Calculated properties

Crystal; System; Functional; Remark; Result
a shorted capacitor of wurtzite Al0.67Sc0.33N (0001) between Pt(111) electrodes; 10 cation planes thick, ordered alloy with zigzag chains of the rarer cation, fcc Pt strained to fit the film, abrupt single-domain model; LDA on r²SCAN+rVV10 geometries; "the same calculation in r2SCAN+rVV10 missed its lab check; includes any change in the interface's bonding"; Φn(P away from electrode) − Φn(P toward electrode) -0.28 eV
MFM capacitor at V = 0 (film: Pca21 Hf0.5Zr0.5O2 (001), both electrodes: TiN (111) with Ti termination); 8 cation planes thick, ordered alloy, rock-salt TiN strained to fit the film, abrupt single-domain model, polarization counted from cubic fluorite, with 1 O removed for each outermost cation at its top interface, at the top electrode; LDA on r²SCAN+rVV10 geometries; "the same calculation in r2SCAN+rVV10 missed its lab check; a band edge is near the Fermi level in r2SCAN+rVV10, so carriers may spill into the film; includes any change in the interface's bonding"; Φn(P away from electrode) − Φn(P toward electrode) 0.67 eV
shorted metal-ferroelectric-metal structure of Pca2_1 Hf0.5Zr0.5O2(001) with W(110) as top and bottom electrodes; 8 cation planes thick, ordered alloy, bcc W strained to fit the film, abrupt single-domain model, polarization counted from cubic fluorite, with 1/2 O added and 1/2 H added for each outermost cation at its top interface, at the bottom electrode; PBEsol with a finer k-mesh on r²SCAN+rVV10 geometries; "the same calculation in r2SCAN+rVV10 missed its lab check; includes any change in the interface's bonding"; Φn(P away from electrode) − Φn(P toward electrode) -0.29 eV
ferroelectric orthorhombic (Pca2_1) Hf0.5Zr0.5O2(111) sandwiched between short-circuited Rh(111) electrodes; ferroelectric: ordered alloy, 8 cation layers, single domain, electrodes: FCC Rh strained to the ferroelectric, interfaces: abrupt, polarization reference: cubic fluorite; TASK on r²SCAN+rVV10 geometries; "the same calculation in r2SCAN+rVV10 missed its lab check; includes any change in the interface's bonding"; Φn(P away from electrode) − Φn(P toward electrode) -0.12 eV
shorted metal-ferroelectric-metal structure of Pca2_1 Hf0.5Zr0.5O2(001) with Mo(110) as top and bottom electrodes; 8 cation planes thick, ordered alloy, bcc Mo strained to fit the film, abrupt single-domain model, polarization counted from cubic fluorite, with 1/6 O added for each outermost cation at its top interface, at the bottom electrode; r²SCAN+rVV10; "this method missed its lab check; includes any change in the interface's bonding"; "Φn(P away from electrode) − Φn(P toward electrode) 0.11 eV; change in electron barrier height on polarisation reversal (away from the electrode minus towards it, rescaled to a thick film) 0.11 eV; effective screening length λ_eff 0.009 Å"
SrRuO3/t-BaTiO3 (P4mm)/SrRuO3 (001) junction with RuO2-terminated electrodes at zero bias (short circuit); 17 cation planes thick, ending in BaO, cubic perovskite SrRuO3 strained to fit the film, abrupt single-domain model, with Sr in place of all the outermost cations at its top interface, at the top electrode; spin-polarized r²SCAN+rVV10 on geometries relaxed without spin; "the same calculation in r2SCAN+rVV10 missed its lab check; sensitive to spin; includes any change in the interface's bonding"; Φn(P away from electrode) − Φn(P toward electrode) 0.79 eV
tetragonal P4mm BaTiO3(001) slab between two Rh-terminated RhAl(001) contacts held at the same potential; 17 cation layers, TiO2-terminated, CsCl-type RhAl strained to match the film, abrupt interfaces, single domain; LDA on r²SCAN+rVV10 geometries; "the same calculation in r2SCAN+rVV10 missed its lab check; the electrode is strained by up to 5.7%; carriers spilled into the film in r2SCAN+rVV10, so barriers and fields reflect a pinned band edge, not the interface; includes any change in the interface's bonding"; Φn(P away from electrode) − Φn(P toward electrode) 0.42 eV
Al(111)/wz-Al0.67Sc0.33N(0001)/Al(111) heterostructure under short-circuit conditions; 8 cation planes thick, ordered alloy with zigzag chains of the rarer cation, fcc Al strained to fit the film, abrupt single-domain model, with 1 N removed and 1 O added for each outermost cation at its top interface, at the top electrode; PBEsol on r²SCAN+rVV10 geometries; "the same calculation in r2SCAN+rVV10 missed its lab check; an electrode reconstructed; carriers spilled into the film in r2SCAN+rVV10, so barriers and fields reflect a pinned band edge, not the interface; includes any change in the interface's bonding"; Φn(P away from electrode) − Φn(P toward electrode) 0.88 eV
a shorted capacitor of wurtzite Al0.67Sc0.33N (0001) between Ti-ended TiC(111) electrodes; 8 cation planes thick, ordered alloy with zigzag chains of the rarer cation, rock-salt TiC strained to fit the film, abrupt single-domain model; LDA on r²SCAN+rVV10 geometries; "the same calculation in r2SCAN+rVV10 missed its lab check; the electrode is strained by up to 7.1%; a band edge is near the Fermi level in r2SCAN+rVV10, so carriers may spill into the film; includes any change in the interface's bonding"; Φn(P away from electrode) − Φn(P toward electrode) 0.36 eV
MFM capacitor at V = 0 (film: Pca21 ZrO2 (001), both electrodes: ZrB2 (0001) with B termination); single-domain film of 8 cation layers, sharp interfaces, ZrB2 (AlB2 structure) strained to the film lattice, P relative to cubic fluorite; PBEsol on r²SCAN+rVV10 geometries; "the same calculation in r2SCAN+rVV10 missed its lab check; includes any change in the interface's bonding"; Φn(P away from electrode) − Φn(P toward electrode) -0.12 eV
wurtzite Al0.75Sc0.25N(0001) film sandwiched between Ta-terminated TaN(111) electrodes under short-circuit conditions; monodomain ordered-alloy ferroelectric (zigzag minority-cation chains) 8 cation layers thick, B1 TaN constrained to its in-plane lattice, abrupt interfaces; PBEsol on r²SCAN+rVV10 geometries; "the same calculation in r2SCAN+rVV10 missed its lab check; an electrode reconstructed; includes any change in the interface's bonding"; Φn(P away from electrode) − Φn(P toward electrode) -0.20 eV
shorted HfO2 FeCAP (Pca21 phase, (001) orientation) with RuAl(110) on both sides; single-domain film of 8 cation layers, sharp interfaces, RuAl (CsCl structure) strained to the film lattice, P relative to cubic fluorite; r²SCAN+rVV10; "this method missed its lab check; includes any change in the interface's bonding"; "Φn(P away from electrode) − Φn(P toward electrode) -0.45 eV; change in electron barrier height on polarisation reversal (away from the electrode minus towards it, rescaled to a thick film) -0.40 eV; effective screening length λ_eff -0.032 Å"